Al2SbAs (P-4m2), carbon atom occupying an aluminum lattice site (C_Al), an ordered alloy / DFT-HSE06 (remark: this method missed its lab check) / highest stable defect charge state: 1 e / lowest stable charge state: -1 e
cubic AlP, boron atom occupying a phosphorus lattice site (B_P) / DFT-HSE06 (remark: a charge may not be stable) / highest stable defect charge state: 1 e